HSE06 predicts that the (101) surface of Ti2Fe (space group I4/mmm) (8.4 Å film) has a D(E) averaged from about 0.2 eV below to about 0.2 eV above EF of 0.573 states/eV per atom.
HSE06 gives the (100) facet of Au2RhY (space group I4/mmm) (4.0 Å thin film) (remark: doubtful) a D(E) averaged from about 0.2 eV below to about 0.2 eV above EF of 0.367 states/eV per atom.
r2SCAN+SOC gives BaRhCu2 (space group R-3m) a D(E) averaged from about 0.2 eV below to about 0.2 eV above EF of 0.490 states/eV per atom and an average Fermi velocity of 4.941 10⁵ m/s.
GGA-PBEsol gives the (010) facet of Ti2CoS4 (space group C2/m) (6.6 Å thin film) a D(E) averaged from about 0.2 eV below to about 0.2 eV above EF of 0.584 states/eV per atom.